ScAlNb2O8 (space group Cm), neutral Nb vacancy (5-fold site), 36-atom cell by HSE (remark: doubtful) → calculated widest gap near the Fermi level 2.205 eV
KRhSe2 (space group P-3m1), (10-10) surface, 16.5 Å film by optB88-vdW (remark: doubtful: it includes the strain energy of another functional's geometry) → surface energy 0.68 J/m²
trigonal GaAl4BN6 (space group P3), C atom occupying a N lattice site (C_N) (site 1 of 4), 1 out of 18 by r²SCAN → substitution energy 4.93 eV
hexagonal Ni2Cu3Al3 intermetallic (space group P-62m), Zn atom occupying an Al lattice site (Zn_Al), 1 out of 9 by LDA → density of states within about 0.4 eV of the Fermi level 0.325 states/eV per atom
Na2Ga2O2SSe (space group Pm), Pb substituting for Na (4-fold site), 1 in 8 by TASK → net spin moment of the cell 1 μB, largest spin moment on one atom 0.310 μB
Fe3Al (space group P4/mmm), Mn substituting for Fe (next to 2 Al and 12 Fe), 1 in 24 by r²SCAN → lattice constant a 3.025 Å, lattice constant c 5.351 Å, mean distance from the doped site to its 14 nearest neighbours 2.677 Å, change in volume per atom 0.326 %
orthorhombic barium tin chloride Ba3SnCl2 (space group Immm) by GGA-PBEsol → energy of formation -1.56 eV per atom
triclinic Ba5Mg4In4 intermetallic (space group P-1) by r²SCAN → lattice constant a 5.091 Å, lattice constant b 9.831 Å, lattice constant c 9.831 Å
rhombohedral AgSnBi intermetallic (space group R-3m) by SG4 (remark: doubtful: it includes the strain energy of another functional's geometry) → energy of formation 0.06 eV per atom
rock-salt BaO by PBEsol+D3(BJ) → calculated widest gap near the Fermi level 1.941 eV, calculated gap between filled and empty levels 1.941 eV [expt.: band gap = 3.8 eV (cubic, 300 K)]
cubic MgPtIn intermetallic (space group F-43m), (110) surface, film 11.1 angstroms in thickness by PET-OMat-S (machine-learned potential) → surface energy 0.78 J/m²
monoclinic Hf3S2Se3Te (space group Cm), neutral Te self-interstitial (Te_i), vs. pure elements, 27 atoms/cell by optB88-vdW (remark: doubtful: it includes the strain energy of another functional's geometry) → defect formation energy 2.81 eV